* Pd6CaGe4 in No. 187: DFT (r2SCAN) mean Bader charge (Ca) 1.41 e, mean Bader charge (Pd) -0.38 e, mean Bader charge (Ge) 0.22 e